DFT results

Formula  Symmetry  Case  Functional  Remark  Result
ordered GaAlSe2.5S0.5  Cm  -  DFT-PBEsol  -  ΔHf -0.66 eV per atom
PbGeS3  P21/c  -  rev-vdW-DF2  -  volume 24.9 Å3/atom
Al6NP2As3  Cm  -  PET-MAD-S 1.6 (machine-learned potential)  -  Hill-averaged shear modulus GH 48.08 GPa; Hill-averaged Young's modulus 120.8 GPa; highest Γ-point phonon frequency of the simulation cell 582.1 cm⁻¹; polycrystalline Poisson's ratio ν (Hill average) 0.256; hardness (Vickers, empirical estimate) 7.261 GPa; aggregate compressional wave velocity VP 6.704 km/s
CoPtCu  P3m1  -  DFT-PBEsol  -  density of states within about 0.4 eV of the Fermi energy 0.974 states/eV per atom; spin polarization near the Fermi level -62.42 %; Hill-averaged shear modulus GH 96.95 GPa; Hill-averaged Young's modulus 253.9 GPa; second-order elastic constant C11 406.1 GPa; second-order elastic constant C12 158.3 GPa
Mn3Ge  Pm-3m  (111) surface, 8.3 Å film  DFT-PBEsol  -  E_vac − EF 4.71 eV
Heusler Ni2MnSn  Fm-3m  (1 1 0) surface plane, 4.2 Å film  DFT-r2SCAN  doubtful: it includes the strain energy of another functional's geometry  surface energy σ 1.29 J m⁻²
InAlO3  Cm  -  PBE+D3(BJ)  doubtful: it includes the strain energy of another functional's geometry  ΔHf -2.17 eV per atom
orthorhombic NiGe  Pnma  (100) surface, 5.3 Å film  DFT-PBEsol  -  mean nearest-neighbor separation 2.328 Å; vertical distance between the film's topmost and bottommost nuclei 4.751 Å; minimum interatomic distance 2.294 Å
WC-type MoN  P-6m2  (11-20) surface, 10.1 Å film  DFT-PBEsol  -  density of states within about 0.2 eV of the Fermi energy 0.543 states/eV per atom
ordered Sc0.5Al0.5N  P3m1  (11-20) surface plane, 6.7 Å film  DFT-PBE  -  ionisation energy 4.37 eV
β-MgCl2  P-3m1  2D slab, 1 layer  PBE0@PBE  -  electron affinity χ 1.41 eV
ordered In0.5Al0.5P0.5As0.5  R3m  (11-20) surface plane, 4.1 Å film  HSE06@PBE  -  ionisation energy 5.99 eV